[r2SCAN+rVV10] O-precovered Ru(0001) (0.25 ML, hcp sites, 2×2), surface Ru atom (bonded to O and 9 Ru, and to F of the adsorbate; 1.1 Å below the adsorbate-free surface's top heavy atom) beside reacted SF6 (split into F3S (with no bond to the surface) and 3 × F (on Ru)), surface coverage 0.99 nm⁻² (remark: other products may be lower): interatomic distance between bonded Ru and O atoms = 2.00 Å, length of the shortest ruthenium–ruthenium bond = 2.57 Å, maximum Ru–Ru bond length = 2.80 Å, distance from surface Ru to the bonded F atom of the adsorbate = 2.21 Å